Simulation summary

Calculations on beta1-AlCu3 (uniaxial [001] strain of +1%) with HSE06 (remark: doubtful: the k-mesh, or the interpolation on it, may be too coarse) yield a strain energy of -0.115 meV atom⁻¹ and a longitudinal stress in uniaxial tension (+) or compression (−) of 0.235 GPa.

With r2SCAN, we obtain for ordered Ga0.2Al0.8N (I4/m, #87) a cell volume per atom of 8.5 A^3/atom.